Calculated properties

With r2SCAN-D4/SMD//B3LYP-D4, we obtain for the aqueous cleavage of the Ge-O bond of GeF3-OGe(OH)3 (a cluster model of GeO2) by F⁻ (3 further explicit waters, etchant at 1 mol/L, associative path) (remark: this method missed its lab check; no saddle was found, so a constrained structure stands in for it; in ωB97M-V/SMD it lies below a neighboring minimum, so is no barrier from that side) a ΔG of TS1 for Ge-F bond formation at 25 °C with respect to the separate reactants of 2.8 kJ mol⁻¹.
With r2SCAN-D4/SMD//B3LYP-D4, we obtain for OH⁻-induced splitting of GeH(SiH₃)F-SiH₃ (SiGe model cluster) at its Ge–Si bond under aqueous conditions (plus 3 explicit H2O, etchant conc. 1 M, proceeding associatively) (remark: this method missed its lab check; in ωB97M-V/SMD it lies below a neighboring minimum, so is no barrier from that side) a relative Gibbs free energy of TS1 (Ge-O bond forming and 2 H transfers, 25 °C, separated reactants set to zero) of 26.1 kJ mol⁻¹.
With PBE0-D3(BJ)/SMD//B3LYP-D4, we obtain for the aqueous cleavage of the Si-Ge bond of SiH(GeH3)F-GeH3 (a cluster model of SiGe) by HF2⁻ (3 further explicit waters, etchant at 1 mol/L, associative path) (remark: this method missed its lab check; no saddle was found, so a constrained structure stands in for it) a ΔG of TS1 for Si-F bond formation at 25 °C with respect to the separate reactants of 37.9 kJ mol⁻¹ and a G_rel(TS2) at 25 °C (Si–Ge bond rupture, isolated reactants = 0) of 63.0 kJ mol⁻¹.
Calculations on H₂O₂-mediated Nb–O bond scission in the Nb₂O₅ model cluster NbO(OH)₂-ONbO(OH)₂ in water without cleavage of the etchant's O–O bond (with 3 extra explicit water molecules and 1 M etchant, route where the new group first attaches to the metal) with LC-ωPBE-D3(BJ)/SMD//B3LYP-D4 (remark: this method missed its lab check; in ωB97M-V/SMD it lies below a neighboring minimum, so is no barrier from that side; includes the metal's uptake of water; the metal may hold too few waters; forms with a further bridge, which can be much lower, were left out) yield a ΔG of TS1 for Nb-O bond formation at 25 °C with respect to the separate reactants of -2.1 kJ mol⁻¹ and a Gibbs free energy of TS3 (Nb–O bond formation with H transfer) relative to the separated reactants at 25 °C of -16.5 kJ mol⁻¹.